Relaxed structures from a DFT study of Cd on Ga's site at the perfect basal screw dislocation in GaN (P63mc)

They can include metastable forms and reference structures, such as a clean host or a free molecule. Learned potentials proposed many of the starting structures, and made any amorphous part.

The defect in the dipole's cell (CdGa287N288, net moment 1 μB), relaxed in r2SCAN:
576
Lattice="16.6421 -15.5336 1.5917 16.5744 15.5336 -1.592 0 0 12.7345" pbc="T T T"
N 23.27 7.448 -0.701
Ga 10.369 8.072 -0.615
N 12.211 7.445 -0.47
Ga 21.433 8.094 -0.527
N 21.437 10.047 -0.5
Ga 12.216 10.661 -0.475
N 21.437 4.869 -0.427
Ga 12.222 5.496 -0.416
N 17.74 7.457 -0.414
Ga 15.9 8.09 -0.4
N 15.902 10.04 -0.397
Ga 17.74 10.679 -0.397
Ga 21.419 2.91 -0.283
N 15.906 4.866 -0.318
Ga 17.743 5.507 -0.335
N 17.737 12.63 -0.32
Ga 15.898 13.264 -0.289
N 12.204 2.263 -0.186
N 17.727 2.277 -0.151
Ga 15.895 2.916 -0.154
N 15.919 -0.317 0.137
Ga 17.745 0.331 0.114
N 21.463 -0.328 0.2
Ga 12.239 0.318 0.178
N 3.862 2.275 0.211
Ga 29.75 2.913 0.201
N 17.764 -2.905 0.327
Ga 15.927 -2.267 0.299
N 12.245 -2.916 0.386
Ga 21.466 -2.282 0.426
N 10.429 -0.322 0.375
Ga 23.285 0.31 0.391
N 26.028 2.242 0.362
Ga 10.413 -2.266 0.529
N 10.405 -5.494 0.648
Ga 7.61 2.903 0.564
N 7.613 4.852 0.617
Ga 26.055 5.491 0.617
Ga 23.308 -4.87 0.682
N 23.296 -2.924 0.682
Ga 6.702 -4.846 0.931
Ga 24.204 8.089 0.87
N 27.021 -5.514 0.962
N 6.69 -2.891 0.961
Ga 24.231 2.894 0.971
N 24.223 4.845 0.951
Ga 9.445 5.485 0.97
N 9.433 7.436 0.962
Ga 27.035 -2.285 1.094
N 20.503 7.459 1.077
Ga 13.137 8.083 1.13
N 13.141 10.031 1.123
Ga 20.506 10.68 1.109
N 28.867 -2.926 1.222
Ga 4.854 -2.27 1.174
N 9.393 2.249 1.244
N 13.148 4.859 1.199
Ga 20.505 5.508 1.166
N 14.977 7.452 1.192
Ga 18.663 8.093 1.17
N 18.666 10.045 1.185
Ga 14.978 10.673 1.197
N 27.075 -0.341 1.282
Ga 6.644 0.351 1.318
N 18.667 4.872 1.262
Ga 14.983 5.502 1.261
N 14.979 12.623 1.288
Ga 18.659 13.267 1.281
N 4.838 -0.319 1.393
Ga 28.872 0.316 1.442
N 20.474 2.27 1.356
Ga 13.136 2.912 1.396
Ga 18.651 2.921 1.417
N 32.541 -0.319 1.468
Ga 1.152 0.328 1.487
N 14.968 2.272 1.454
N 15.008 -13.263 1.729
N 18.685 -0.317 1.725
Ga 14.995 0.324 1.709
Ga 20.511 0.335 1.735
Ga 18.681 -12.613 1.755
N 13.172 -0.322 1.786
N 28.824 2.263 1.785
Ga 4.795 2.925 1.843
N 18.698 -10.663 1.915
Ga 15.018 -10.03 1.922
N 15.006 -2.909 1.905
Ga 18.691 -2.267 1.908
Ga 26.995 2.908 1.949
N 13.183 -10.673 1.985
Ga 20.535 -10.023 2.003
N 15.01 -8.08 1.993
Ga 18.695 -7.439 2.011
N 18.697 -5.49 2.002
Ga 15.009 -4.857 1.992
N 20.528 -2.904 2.02
Ga 13.169 -2.27 1.952
Ga 9.444 0.32 1.958
N 6.59 2.242 2.028
N 20.534 -8.076 2.102
Ga 13.17 -7.445 2.058
N 13.172 -5.497 2.072
Ga 20.537 -4.856 2.079
N 24.309 -0.33 2.105
N 9.466 -8.09 2.225
N 9.463 -2.903 2.162
N 26.999 4.854 2.171
Ga 6.664 5.487 2.199
Ga 24.238 -7.457 2.314
N 24.246 -5.504 2.292
Ga 9.473 -4.853 2.252
Ga 24.254 -2.272 2.275
N 7.635 -5.49 2.5
Ga 26.084 -4.869 2.537
Ga 7.64 -2.254 2.543
N 23.271 7.444 2.48
N 26.078 -2.92 2.64
N 10.389 4.85 2.602
Ga 23.274 5.488 2.555
Ga 10.367 8.079 2.568
N 23.2 2.233 2.709
N 12.208 7.448 2.714
Ga 21.434 8.091 2.654
N 21.437 10.045 2.683
Ga 12.211 10.666 2.708
N 3.922 -2.901 2.765
Ga 29.785 -2.275 2.84
N 7.687 -0.311 2.757
Ga 10.378 2.907 2.834
N 21.432 4.876 2.758
Ga 12.22 5.498 2.768
Ga 17.741 5.509 2.848
N 17.739 7.459 2.769
Ga 15.899 8.091 2.784
N 15.901 10.041 2.787
Ga 17.74 10.68 2.786
Ga 26.063 0.314 2.858
Ga 21.406 2.924 2.908
N 15.905 4.866 2.865
N 17.736 12.631 2.865
Ga 15.898 13.265 2.895
N 29.797 -0.326 3.017
Ga 3.902 0.34 3.034
N 12.204 2.263 2.997
N 17.723 2.275 3.031
Ga 15.892 2.916 3.03
N 2.079 -0.316 3.054
Ga 31.618 0.322 3.079
N 17.761 -13.26 3.326
Ga 15.931 -12.618 3.336
N 15.925 -0.317 3.315
Ga 17.754 0.329 3.289
N 21.444 -0.32 3.386
Ga 12.237 0.319 3.361
N 3.862 2.275 3.395
Ga 29.752 2.915 3.384
N 15.94 -10.669 3.5
Ga 17.776 -10.025 3.512
N 17.766 -2.903 3.507
Ga 15.928 -2.267 3.481
Ga 23.248 0.354 3.504
N 26.01 2.249 3.535
N 21.464 -10.658 3.596
Ga 12.256 -10.031 3.6
N 17.772 -8.076 3.596
Ga 15.933 -7.442 3.584
N 15.934 -5.492 3.586
Ga 17.772 -4.853 3.584
N 12.244 -2.916 3.57
Ga 21.461 -2.272 3.611
N 10.427 -0.322 3.558
N 12.242 -8.081 3.656
Ga 21.465 -7.444 3.708
N 21.469 -5.492 3.688
Ga 12.244 -4.863 3.668
Ga 10.412 -2.265 3.712
Ga 7.61 2.904 3.749
Ga 10.401 -7.447 3.803
N 10.405 -5.495 3.83
N 23.296 -2.9 3.848
N 7.614 4.853 3.801
Ga 26.055 5.499 3.799
N 23.302 -8.093 3.884
Ga 23.308 -4.854 3.859
Ga 24.204 8.093 4.05
N 27.015 -5.504 4.143
Ga 6.701 -4.845 4.114
N 6.691 -2.89 4.144
N 24.224 4.861 4.134
N 9.431 7.442 4.145
Ga 24.22 2.914 4.166
Ga 9.444 5.489 4.153
Ga 27.022 -2.271 4.27
N 20.501 7.464 4.261
Ga 13.135 8.086 4.313
N 13.138 10.035 4.305
Ga 20.505 10.681 4.291
N 28.855 -2.92 4.403
Ga 4.855 -2.269 4.357
N 27.042 -0.326 4.437
N 9.393 2.249 4.428
N 13.147 4.861 4.383
N 18.663 4.874 4.446
Ga 14.982 5.503 4.444
Ga 20.5 5.515 4.35
N 14.975 7.454 4.376
Ga 18.662 8.096 4.354
N 18.665 10.046 4.369
Ga 14.976 10.675 4.381
Ga 6.645 0.351 4.501
N 20.465 2.277 4.541
N 14.973 12.626 4.471
Ga 18.66 13.268 4.464
N 4.839 -0.319 4.576
Ga 28.851 0.319 4.614
N 14.966 2.272 4.636
Ga 13.134 2.913 4.579
Ga 18.642 2.924 4.601
N 32.539 -0.319 4.655
Ga 1.151 0.328 4.672
N 15.009 -13.263 4.914
Ga 18.682 -12.612 4.94
N 18.678 -0.316 4.906
Ga 14.994 0.323 4.887
Ga 20.498 0.343 4.921
N 13.171 -0.322 4.966
N 28.817 2.266 4.964
Ga 4.796 2.927 5.027
N 18.699 -10.662 5.098
Ga 15.018 -10.029 5.105
N 15.005 -2.909 5.087
Ga 13.169 -2.27 5.134
Ga 18.689 -2.267 5.092
Ga 9.445 0.32 5.142
Ga 26.991 2.916 5.122
N 13.184 -10.672 5.168
Ga 20.535 -10.022 5.186
N 15.01 -8.08 5.176
Ga 13.17 -7.444 5.24
Ga 18.695 -7.439 5.195
N 18.698 -5.49 5.185
Ga 15.009 -4.857 5.175
N 20.528 -2.901 5.201
N 24.293 -0.308 5.232
N 6.59 2.243 5.212
N 20.534 -8.075 5.284
N 13.171 -5.496 5.255
Ga 20.538 -4.854 5.262
N 9.463 -2.902 5.345
N 9.467 -8.083 5.409
Ga 9.473 -4.851 5.434
Ga 24.245 -2.252 5.446
N 27.001 4.861 5.35
Ga 6.664 5.489 5.383
Ga 24.236 -7.449 5.497
N 24.243 -5.494 5.472
N 7.636 -5.487 5.682
Ga 26.079 -4.858 5.719
Ga 7.641 -2.254 5.726
Ga 23.27 5.51 5.731
N 23.268 7.46 5.66
N 26.068 -2.906 5.819
N 10.389 4.851 5.785
Ga 10.365 8.084 5.75
Ga 21.431 8.099 5.837
N 3.923 -2.9 5.948
N 7.688 -0.311 5.941
N 23.199 2.263 5.874
N 21.43 4.887 5.94
N 12.206 7.451 5.898
N 21.436 10.05 5.866
Ga 12.209 10.668 5.892
Ga 29.776 -2.273 6.021
Ga 26.045 0.333 6.02
Ga 10.378 2.908 6.018
N 15.903 4.867 6.048
Ga 12.22 5.5 5.952
Ga 17.739 5.51 6.032
N 17.738 7.46 5.953
Ga 15.898 8.092 5.967
N 15.901 10.042 5.969
Ga 17.74 10.681 5.97
N 17.735 12.632 6.047
Ga 21.398 2.936 6.089
Ga 15.897 13.266 6.077
N 2.08 -0.316 6.237
N 29.777 -0.323 6.195
Ga 3.904 0.34 6.218
N 12.204 2.264 6.181
N 17.717 2.276 6.214
Ga 15.888 2.917 6.213
Ga 31.608 0.323 6.262
N 17.76 -13.259 6.51
Ga 15.93 -12.618 6.52
N 15.914 -0.318 6.495
Ga 12.239 0.319 6.545
Ga 17.74 0.329 6.467
N 21.44 -0.313 6.562
Ga 23.227 0.397 6.633
N 3.862 2.275 6.579
Ga 29.747 2.916 6.563
N 15.94 -10.669 6.684
Ga 17.775 -10.026 6.695
N 17.762 -2.907 6.688
Ga 15.926 -2.267 6.663
N 10.429 -0.322 6.742
N 26.007 2.263 6.706
N 21.464 -10.657 6.78
Ga 12.257 -10.028 6.781
N 12.243 -8.079 6.839
N 17.771 -8.077 6.778
Ga 15.932 -7.442 6.768
N 15.932 -5.493 6.769
Ga 17.77 -4.855 6.766
N 12.246 -2.914 6.753
Ga 21.457 -2.266 6.795
Ga 21.466 -7.445 6.89
N 21.472 -5.495 6.867
Ga 12.246 -4.86 6.852
Ga 10.413 -2.265 6.896
Ga 7.61 2.904 6.932
Ga 10.403 -7.44 6.985
N 10.406 -5.49 7.013
Ga 23.306 -4.846 7.04
N 23.295 -2.887 7.028
N 7.613 4.853 6.984
Ga 26.06 5.515 6.976
N 23.304 -8.091 7.066
Ga 24.204 8.093 7.235
N 27.01 -5.496 7.324
Ga 6.702 -4.844 7.297
N 6.691 -2.89 7.328
Ga 24.222 2.958 7.325
N 24.232 4.901 7.301
Ga 9.443 5.49 7.336
N 9.43 7.443 7.326
Ga 27.014 -2.272 7.45
N 20.5 7.47 7.444
Ga 4.855 -2.269 7.54
Ga 20.497 5.522 7.533
Ga 13.136 8.086 7.496
Ga 18.661 8.098 7.538
N 13.14 10.036 7.486
Ga 20.505 10.682 7.476
N 28.849 -2.915 7.587
N 27.019 -0.323 7.611
N 9.393 2.249 7.611
N 13.147 4.86 7.566
N 18.662 4.875 7.628
Ga 14.983 5.503 7.629
N 14.976 7.454 7.559
N 18.664 10.048 7.552
Ga 14.977 10.675 7.564
Ga 18.659 13.268 7.647
Ga 6.645 0.351 7.685
N 20.459 2.273 7.716
N 14.976 12.625 7.652
N 4.839 -0.319 7.76
N 32.538 -0.318 7.832
Ga 28.85 0.324 7.8
N 14.968 2.272 7.822
Ga 13.135 2.912 7.763
Ga 18.641 2.922 7.783
Ga 1.151 0.329 7.853
N 15.004 -13.263 8.096
Ga 18.682 -12.611 8.123
N 18.652 -0.319 8.074
Ga 14.996 0.323 8.073
Ga 20.481 0.332 8.104
N 28.813 2.266 8.146
N 13.172 -0.321 8.152
Ga 4.796 2.926 8.21
N 18.699 -10.662 8.282
Ga 15.017 -10.029 8.288
N 15.007 -2.908 8.272
Ga 13.17 -2.269 8.319
Ga 18.687 -2.267 8.271
N 24.382 -0.289 8.308
Ga 9.446 0.32 8.326
Ga 26.99 2.924 8.295
N 13.182 -10.671 8.351
Ga 20.536 -10.021 8.37
N 15.01 -8.08 8.36
Ga 13.17 -7.443 8.424
Ga 18.693 -7.442 8.378
N 13.172 -5.495 8.439
N 18.693 -5.495 8.368
Ga 15.01 -4.857 8.359
Ga 20.533 -4.866 8.439
N 20.518 -2.926 8.368
N 6.591 2.243 8.395
N 20.535 -8.072 8.468
N 9.464 -2.901 8.529
N 26.997 4.864 8.532
N 9.471 -8.071 8.591
Ga 9.473 -4.851 8.619
Ga 24.234 -2.253 8.636
Ga 6.664 5.489 8.565
Ga 24.235 -7.446 8.68
N 24.24 -5.487 8.656
N 23.27 7.454 8.848
N 7.636 -5.486 8.867
Ga 26.077 -4.856 8.904
Ga 7.641 -2.254 8.91
Ga 23.273 5.498 8.916
Ga 10.368 8.078 8.93
N 26.063 -2.898 9.004
N 23.236 2.398 8.967
N 10.389 4.851 8.967
Ga 21.432 8.095 9.023
N 3.922 -2.9 9.132
N 7.688 -0.311 9.124
N 21.426 4.897 9.122
Ga 12.221 5.498 9.135
N 12.209 7.448 9.08
N 17.739 7.459 9.137
N 21.436 10.048 9.051
Ga 12.213 10.668 9.073
Ga 29.781 -2.272 9.203
Ga 26.086 0.356 9.242
Ga 10.378 2.908 9.201
Ga 21.411 2.94 9.244
N 15.906 4.865 9.233
Ga 17.742 5.508 9.217
Ga 15.899 8.091 9.151
N 15.901 10.041 9.153
Ga 17.74 10.681 9.154
N 17.736 12.632 9.231
Ga 15.898 13.266 9.26
N 2.079 -0.315 9.419
N 29.787 -0.322 9.369
Ga 3.903 0.34 9.401
Ga 31.613 0.323 9.441
N 12.204 2.264 9.365
N 17.725 2.273 9.402
Ga 15.894 2.915 9.399
N 17.759 -13.259 9.692
Ga 15.928 -12.618 9.702
N 21.292 -0.383 9.714
N 15.921 -0.318 9.684
Ga 12.24 0.318 9.729
Ga 17.75 0.324 9.655
Ga 29.745 2.915 9.75
Ga 15.929 -2.267 9.848
N 3.861 2.275 9.762
N 15.938 -10.669 9.867
Ga 17.774 -10.026 9.88
N 12.246 -2.914 9.937
N 17.767 -2.904 9.875
N 10.429 -0.322 9.926
N 26.028 2.264 9.898
N 21.464 -10.657 9.963
Ga 12.257 -10.027 9.965
N 12.243 -8.079 10.023
N 17.77 -8.078 9.963
Ga 15.932 -7.441 9.952
N 15.933 -5.492 9.953
Ga 12.246 -4.86 10.036
Ga 17.772 -4.854 9.95
Ga 21.428 -2.281 9.97
Ga 21.467 -7.441 10.075
N 21.471 -5.488 10.055
Ga 10.413 -2.266 10.08
Cd 23.263 0.4 10.133
Ga 7.61 2.903 10.115
N 23.303 -8.091 10.248
Ga 10.404 -7.439 10.171
N 10.406 -5.49 10.198
Ga 23.307 -4.839 10.226
N 23.296 -2.868 10.224
N 7.613 4.853 10.167
Ga 26.064 5.507 10.167
Ga 24.204 8.09 10.42
N 27.017 -5.506 10.5
Ga 6.701 -4.845 10.482
N 6.691 -2.89 10.512
Ga 24.243 2.948 10.482
N 24.231 4.885 10.505
Ga 9.444 5.489 10.52
N 9.433 7.442 10.51
Ga 27.025 -2.269 10.641
N 20.502 7.464 10.631
Ga 4.855 -2.27 10.724
N 13.148 4.859 10.749
Ga 20.503 5.514 10.721
N 14.977 7.453 10.743
Ga 13.137 8.084 10.679
Ga 18.663 8.096 10.722
N 13.14 10.032 10.67
N 18.665 10.046 10.736
Ga 14.978 10.674 10.747
Ga 20.505 10.681 10.66
N 28.859 -2.918 10.767
N 27.059 -0.322 10.8
N 9.393 2.249 10.794
N 18.667 4.871 10.814
Ga 14.984 5.502 10.812
N 14.979 12.623 10.837
Ga 18.66 13.268 10.831
N 4.839 -0.319 10.943
Ga 6.645 0.351 10.869
N 20.485 2.271 10.897
Ga 13.136 2.912 10.947
N 32.538 -0.318 11.015
Ga 1.151 0.328 11.036
Ga 28.867 0.32 10.982
N 14.969 2.271 11.006
Ga 18.657 2.919 10.966
N 15.003 -13.262 11.279
Ga 18.681 -12.612 11.306
N 13.173 -0.321 11.336
N 18.657 -0.317 11.289
Ga 14.998 0.323 11.258
Ga 20.484 0.326 11.28
N 28.822 2.264 11.334
Ga 4.795 2.926 11.394
N 13.181 -10.672 11.534
N 18.698 -10.662 11.466
Ga 15.017 -10.03 11.472
N 15.009 -8.08 11.544
Ga 15.01 -4.857 11.543
N 15.008 -2.908 11.456
Ga 13.171 -2.27 11.503
Ga 18.687 -2.267 11.462
Ga 9.445 0.32 11.509
Ga 26.994 2.906 11.504
Ga 20.535 -10.022 11.553
Ga 13.17 -7.444 11.609
Ga 18.694 -7.441 11.562
N 13.172 -5.496 11.623
N 18.694 -5.493 11.552
Ga 20.535 -4.862 11.633
N 20.522 -2.915 11.578
N 6.59 2.243 11.578
N 20.534 -8.074 11.65
N 9.463 -2.902 11.713
N 26.998 4.852 11.72
Ga 6.664 5.488 11.749
N 9.471 -8.079 11.776
N 24.245 -5.494 11.837
Ga 9.473 -4.852 11.804
N 24.436 -0.413 11.835
Ga 24.236 -7.45 11.861
Ga 24.283 -2.31 11.864
N 7.635 -5.489 12.051
Ga 26.096 -4.881 12.089
Ga 7.641 -2.254 12.094
Ga 23.274 5.495 12.111
N 26.109 -2.946 12.194
N 23.213 2.203 12.242
N 10.389 4.85 12.151
N 3.922 -2.9 12.316
N 7.687 -0.311 12.308
Ga 29.783 -2.275 12.388
Ga 10.378 2.907 12.384
Ga 26.115 0.296 12.451
N 2.079 -0.316 12.603
N 29.792 -0.325 12.56
Ga 3.903 0.339 12.584
Ga 31.616 0.322 12.628
N 17.759 -13.259 12.876
Ga 15.928 -12.618 12.886
N 15.939 -10.669 13.051
N 21.464 -10.657 13.147
Ga 17.775 -10.026 13.063
N 17.771 -8.077 13.147
Ga 15.932 -7.442 13.136
N 15.933 -5.493 13.137
Ga 17.771 -4.854 13.135
Ga 12.256 -10.032 13.151
N 12.242 -8.082 13.208
N 21.467 -5.499 13.241
Ga 12.245 -4.862 13.22
Ga 21.464 -7.448 13.259
N 23.304 -8.092 13.432
Ga 10.402 -7.445 13.357
